Computed values

With LDA, we obtain for cubic krypton in #225 (2 GPa) a volume of 32.1 Å³ per atom.
Calculations on C5H10N2Te2 in C2/c with rVV10 yield a volume of 10.8 Å³ per atom.